Simulation summary

Task: estimate the B1WC result for germanium carbide (P2/m).
Answer: computed band gap 0.9 eV

Q: What does PBEsol+D3(BJ) give for HgBa2CuO4 (P4/mmm)?
A: The DOS near E_F (about ±0.4 eV) is 0.106 states/eV per atom.